crystal; system; functional; length of the new O-Ga bond in the product [Å]; length of the new H-N bond in the product [Å]
clean GaN (10-10); "reaction H2O(g) → OH* + H* (dissociative adsorption; OH goes to the Ga atom and H to the N atom) at two top atoms that surface each other across a trough (bare Ga and bare N), surface supercell of 1.32 nm²"; r²SCAN+rVV10; 1.83; 1.03